B3LYP-D4/C-PCM gives the second transition state in the aqueous cleavage of the Si-H bond of SiF3-H by F⁻ (3 further explicit waters, etchant at 1 mol/L, associative path; at this point: Si-O forms) a Si-H distance (bond to the leaving group) of 1.472 Å, a magnitude of the imaginary frequency of 72 cm-1, a Si-O distance (forming bond) of 2.843 Å and an angle between the forming bond and the bond to the leaving group of 71 degrees.
B3LYP-D4/C-PCM gives the first transition state in the aqueous oxidation of the Si-H bond of Si-H at a corner of a ten-atom cage cut from silicon and capped with H, as on a (111) face (a cluster model of silicon) by H2O2 (3 further explicit waters, etchant at 1 mol/L, multistep oxidation; at this point: Si-O forms and 2 H transfers) a Si-H distance (bond to the leaving group) of 1.493 Å, a magnitude of the imaginary frequency of 370 cm-1, a Si-O distance (forming bond) of 2.054 Å and an angle between the forming bond and the bond to the leaving group of 86 degrees.
ωB97X-D3(BJ) predicts that the transition structure for forming SiH₂N(CH₃)₂ and H₂O from SiH₃N(CH₃)₂ and OH by gas-phase abstraction (along the doublet reaction coordinate) has a Si-H distance (breaking bond) of 1.53 Å, a Si-H Mayer bond order (breaking bond) of 0.82, a O-H distance (forming bond) of 1.66 Å and a O-H Mayer bond order (forming bond) of 0.16.
ωB97X-D3(BJ) predicts that gaseous SiH2Br⁻ (singlet, anion of: bromosilyl radical) has a Si-H distance (center to ligand) of 1.532 Å, a Si-Br distance of 2.420 Å, a Br-Si-H angle of 94 degrees and a H-Si-H angle of 93 degrees.